formula; case; theory; remark; result
Ir atom dissolved interstitially in amorphous SiO₂; charge 0, mean over cells; DFT (r2SCAN); "not checked against measurements; a learned potential made the glass"; barrier to diffuse 10 Å from its lowest-energy site 2.11 eV
amorphous indium gallium zinc oxide with an atomic ratio of In:Ga:Zn = 1:3:6; "In atom (neighbours O at 2.08, 2.12, 2.14, 2.14 and 2.20 Å; nearest metal Zn at 3.24 Å; 4.13 Å from the defect) at interstitial H (charge 0; as H on metal; nearest metals Zn at 1.7 Å, Zn at 1.7 Å, Ga at 2.5 Å, Zn at 2.9 Å and In at 3.4 Å)"; HSE06 on r²SCAN geometries; "a learned potential made the glass; the structure isn't a minimum in HSE06; this form is never the stable one in HSE06"; "s-projected atomic spin population (PAW sphere) -0.001 electrons; p-orbital spin population in the atom's PAW sphere 0.001 electrons; d-orbital spin population in the atom's PAW sphere 0.001 electrons"